Rb4Sb2O5 (space group P21/m); DD-r²SCANH with spin-orbit coupling; computed energy gap 4.66 eV
CaTeCl6 (space group R-3); DD-r²SCANH with spin-orbit coupling; computed energy gap 4.35 eV